Simulation summary

Crystal; Space group; Theory; Energy of formation [eV/atom]
LiZrIrPb; F-43m; HSE06; -0.7